formula	symmetry	system	functional	remark	result
solid Mg(C5Me5)2	-	molecular crystal, SG P21/c, 6 f.u./primitive cell	rev-vdW-DF2	-	mass density 1.084 g/cm3; lattice repeat distance along the unique axis 12.310 Å
pristine Ru(0001) against a methylated amorphous SiO$_{2}$ model of SiOCH bearing 2.8 Si-CH$_{3}$ and 1.4 OH groups per nm²	-	initial uptake of tricarbonyl(trimethylenemethane)ruthenium after the inhibitor 1,3-dimethylimidazol-2-ylidene (100 Pa; a layer with a one-molecule gap in each cell wherever it stays), 10 Pa precursor partial pressure	transition-state theory on rev-vdW-DF2//r²SCAN+rVV10 (no better than guessing on published processes)	this method missed its lab check on sticking probabilities; first steps on ideal surfaces, not a film's selectivity; one patch of a glass that a learned potential made; the slab may have a lower form; this approach missed its lab check on selectivity; uptake on Ru(0001) is rough; uptake on SiOCH may be too low	log10 of the relative uptake rate on Ru(0001) versus SiOCH at 150 °C 2.2
cubic gold (Au)	Fm-3m, cubic	Ru_Au at the (111) intrinsic stacking fault	PBEsol on r²SCAN geometries	not checked against measurements; this method finds another magnetic state	E$_{seg}$ at the site nearest the fault plane, negative for binding 0.138 eV; ΔE$_{seg}$ (most favorable site near the fault, negative = segregation favored) 0.014 eV
dissociative electron capture by gaseous GaCl$_{2}$(NSi$_{2}$H$_{6}$) to form the GaCl$_{2}$⁻ anion and neutral NSi$_{2}$H$_{6}$	-	-	r²SCAN-D4//ωB97X-D3(BJ)	not checked against measurements	thermochemical threshold E$_{th}$(0 K) 0.70 eV
ScNiSn	Pnma	r2SCAN structure, axes b < a < c	DFT-r2SCAN	-	ballistic-limit conductance per cross-sectional area, current crossing the (111) plane 0.455 ×10¹⁵ S/m²
CoCp2 adsorbed on amorphous Al2O3 with 7.2 OH per nm²	-	molecularly adsorbed at 0.90 per nm²	r²SCAN+rVV10 in VASP	not checked against measurements; one small patch, and a learned potential made the glass; the surface is metastable, as it has a lower form	energy of adsorption, negative when adsorption is favorable -0.87 eV
cubic titanium(III) nitride (TiN)	Fm-3m, cubic	isolated [110] nanowire with a diameter of 0.98 nm, made, wire stoichiometry Ti$_{12}$N$_{12}$, 24 atoms in the 1D unit cell, temperature 300 K, axial current flow	DFT-r2SCAN	not checked against measurements; a lower magnetic state may have been missed; magnetic here, unlike the bulk, perhaps spuriously; very sensitive to the Fermi level	ballistic conductance at -0.2 eV relative to the Fermi level 4.36 G₀; ballistic conductance at -0.1 eV relative to the Fermi level 4.22 G₀; ballistic conductance at +0.1 eV relative to the Fermi level 5.99 G₀; ballistic conductance at +0.2 eV relative to the Fermi level 4.36 G₀
nitrogen substituting for oxygen in amorphous indium gallium zinc oxide (In:Ga:Zn = 4:2:3)	-	O site originally coordinated by three In atoms at 2.07, 2.10 and 2.17 Å	HISS	a learned potential made the glass; not checked against measurements, and a related check on crystals missed; one site in one model	(+/-) CTL below the CBM 0.77 eV; (+/-) CTL above the VBM 2.38 eV
pristine Ru(0001)	-	reaction HCOOH → O2CH* + H* (by O-H scission), at a gas pressure of 10 Pa, in a 1.01 nm² simulation cell	transition-state theory on r²SCAN+rVV10	this method missed its lab check on sticking probabilities; assumes that the H is carried off; with estimated vibrations	common logarithm of the net per-site reaction rate in s⁻¹ at 150 °C, competition from other reactions ignored 4.6; common logarithm of the net per-site reaction rate in s⁻¹ at 250 °C, competition from other reactions ignored 4.5; common logarithm of the net per-site reaction rate in s⁻¹ at 350 °C, competition from other reactions ignored 4.5; common logarithm of the net per-site reaction rate in s⁻¹ at 450 °C, competition from other reactions ignored 4.5
bare Mo(110)	-	reaction MoCl5 → MoCl4* + Cl* at a full inhibitor layer of pyrrole (bound by pyrrole → C4H4N* + ½ H2; 4.6 per nm²), 1.54 nm² cell, gas at 10 Pa	transition-state theory on optB88-vdW//r²SCAN+rVV10	not checked against measurements; each molecule is taken to wait as the bound ion; from a constrained structure, not a true saddle; the adsorbed precursor is ionized, so this holds only at about one per cell; the inhibitors move aside, over an unknown barrier; the top may be a constrained point on the way into the layer; with estimated vibrations	Arrhenius parameter E$_{a}$ for the rate constant from the adsorbed state at 400 °C 1.71 eV; log10 of the surface reaction rate constant relative to the adsorbed state, k in s⁻¹, T = 400 °C -0.5; log10 of the forward turnover frequency in s⁻¹ at 400 °C, neglecting the reverse reaction -0.5
amorphous mixed oxide of indium, gallium and zinc in the atomic proportions 1:3:6	-	O atom (bonded to 2 Ga and 1 Zn; 3.47 Å from the defect) at interstitial H (charge -1; as a hydroxyl; nearest metals Zn at 2.5 Å, Zn at 2.6 Å, Zn at 2.7 Å, Ga at 2.8 Å and Ga at 2.8 Å)	HSE06 on r²SCAN geometries	such values missed their lab check; a learned potential made the glass; metals trap two of the electrons, and in HSE06 such forms are almost never as stable as charge +1	¹⁷O quadrupolar coupling constant C_Q 4.60 MHz
tetragonal (P42/nmc) phase of Hf$_{0.5}$Zr$_{0.5}$O$_{2}$ doped with Ga on 18.8% of cation sites, with 4.69% of the O sites vacant for charge compensation	-	0 GPa, Hf$_{13}$Zr$_{13}$Ga$_{6}$O$_{61}$ quasirandom supercell, single configuration	r²SCAN+rVV10	the tetragonal cell is distorted, and is tetragonal only on average	Z*(Ga), mean 3.34 e; Z*(Hf), mean 5.13 e; Z*(Zr), mean 5.20 e; Z*(O), mean -2.53 e
Al substituting for Co at the coincidence interface of Si-terminated CoSi2(111) with Ta-terminated WC-type TaN(0001)	-	1 solute per 0.86 nm², 7:12 surface unit cell match, twist angle 10.9°, TaN strain -2.2% and -2.2%	DFT-PBEsol	not checked against measurements; an idealized interface, with no sites tried inside the TaN	energy change on moving the solute from a substitutional site in bulk CoSi$_{2}$ to the most stable segregation site -1.13 eV
atomic Cl adsorbate on the Si termination of CoSi$_{2}$(111) after preadsorption of CH$_{2}$CHCH$_{2}$ to a surface density of 6.3 per nm²	-	1.12 nm² surface supercell	rev-vdW-DF2	the surface itself rearranges; the layer rearranges into a higher form than its reference, and a lower one may exist; the search may have missed a lower arrangement of the layer	d$_{min}$(Cl–Si), adsorbate Cl to surface Si 2.14 Å
the aqueous cleavage of the Si-N bond of Si(NH2)2-NH in the ring Si(NH2)2NH(SiH2NH) (a cluster model of silicon nitride) by HF with H3O⁺	-	3 further explicit waters, etchant at 1 mol/L, its parts already together, an alternative to the lowest path found, associative path	PBE0-D3(BJ)/SMD//B3LYP-D4	this method missed its lab check; ωB97M-V's Si-N barriers are far below those from measured etch rates	overall free-energy barrier ΔG‡ (25 °C, largest climb from the reactants or any earlier minimum) 23.6 kJ mol⁻¹
wurtzite AlN	P63mc	Zr on Al's site next to interstitial H, in its lowest form at each charge	DFT-HSE06	not checked against measurements	hydrostatic strain-induced shift in formation energy for charge state q = -1 at ΔV/V = -1.5%, with E$_{F}$ at the valence band maximum 263 meV; hydrostatic strain-induced shift in formation energy for charge state q = -1 at ΔV/V = +1.5%, with E$_{F}$ at the valence band maximum -257 meV; strain-induced shift in formation energy under -2% in-plane biaxial strain on (001), q = -1, E$_{F}$ = E$_{VBM}$ 808 meV; strain-induced shift in formation energy under +2% in-plane biaxial strain on (001), q = -1, E$_{F}$ = E$_{VBM}$ -827 meV; strain-induced shift in formation energy for the lowest-energy defect orientation, uniaxial stress along [100], -1% strain, q = -1, E$_{F}$ = E$_{VBM}$ 139 meV; strain-induced shift in formation energy for the lowest-energy defect orientation, uniaxial stress along [100], +1% strain, q = -1, E$_{F}$ = E$_{VBM}$ -159 meV
monoclinic Mo$_{3}$Al$_{8}$	C2/m, monoclinic	Vac$_\text{Al}$ defect, cell_angle_beta 101	RPBE + transition-state theory with r²SCAN vibrations	the same calculation in r2SCAN missed its lab check on diffusion in compounds; the path runs obliquely to this direction	log10(D$_{defect}$,c / cm² s⁻¹) at 300 °C -11.7
initially bare Si(100), with buckled dimers (p(2×2)), after adsorbing 3.4 H per nm²	-	1.18 nm² cell	HSE06//r²SCAN+rVV10	r2SCAN+rVV10 missed its lab check on level shifts	E$_{vac}$(modified) − E$_{vac}$(unmodified), each relative to the potential deep in the slab -0.20 eV
a-SiO$_{2}$/a-InGaZnO$_{4}$ stack (model 2)	-	added F atom (bonded to 1 Ga at 1.92 Å and 1 In at 2.24 Å with an angle of 125°; 1.6 Å into the amorphous InGaZnO4 from the interface) at an O vacancy with added 2 F (charge 0; 2.9 Å into the amorphous InGaZnO4 from the interface) in a stack	r²SCAN ΔSCF on HSE06 geometries	atoms' shifts narrowly missed their lab check; one small model of the interface; includes a wider rearrangement of the stack	F 1s core level to amorphous InGaZnO$_{4}$ VBM energy separation (calibrated to one measured peak) 683.57 eV
monoclinic HfO2	P21/c	N on O's site next to N on O's site, charge +1, spin 1/2, on the O site with 3 Hf at a mean 2.08 Å and the O site with 3 Hf at a mean 2.08 Å, about C1 symmetry, nucleus: Hf with 6 O at 2.04 to 2.26 Å and 1 N at 2.19 Å, 3.04 Å from the atom with the most spin	DFT-HSE06	-	net spin within the atom's Voronoi cell 0.036 electrons; spin-up minus spin-down s occupation in the atom's PAW sphere 0.002 electrons; atomic p spin population ρ$_{p}$ (PAW sphere) 0.004 electrons; d-orbital spin population in the atom's PAW sphere 0.031 electrons
W5 cluster on Ti(0001)	-	most stable configuration found, no reaction with the surface	RPBE	the same calculation in r2SCAN+rVV10 missed its lab check; the slab's magnetism may be an artefact	average adatom–adatom binding energy per atom of the cluster, isolated-adatom reference (positive = attractive) 0.93 eV; energy to remove one atom from the cluster as an isolated adatom 1.06 eV; formation energy per atom with respect to bulk metal 1.32 eV; binding energy per atom relative to free atoms (positive = bound) 6.34 eV
Cl on O's site in amorphous In-Ga oxide (In:Ga = 1:1)	-	at an O site originally bonded to Ga at 1.85 Å, Ga at 1.88 Å, Ga at 2.04 Å, Fermi level at the conduction band minimum, against ½Cl2 and ½O2	HISS	a learned potential made the glass; not checked against measurements; one site in one model	E$_{form}$, charge state +1 2.75 eV
bixbyite In2O3	Ia-3	Fe on In's site, charge 0, spin 5/2, on the In site with 6 O at a mean 2.19 Å, about C2 symmetry, nucleus: Fe with 6 O at 2.02 to 2.16 Å, part of the defect and with the most spin	DFT-HSE06	transition-metal guests' couplings missed their lab check; the orbital term is left out, and may be large	isotropic ⁵⁷Fe hyperfine coupling constant A$_{iso}$ -21.0 MHz; b(⁵⁷Fe) in A∥ = a + 2b -0.05 MHz
gas-phase dissociation SeCl(OiPr)⁻ → Se(OiPr) + Cl⁻	-	-	ωB97M-V//ωB97X-D3(BJ)	not checked against measurements	dissociation energy D_0 0.72 eV